PBEsol gives Ti3In4 [P4/mbm] a ρ of 7.04 g/cc and a Fermi-level density of states of 1.00 per eV per atom.
r2SCAN gives ScCrB4 [Cmmm] a ρ of 4.32 g/cc, an energy above the lowest-energy combination of other phases of 8 meV per atom, an E_coh per atom of 6.11 eV/atom and a Fermi-level density of states of 0.05 per eV per atom.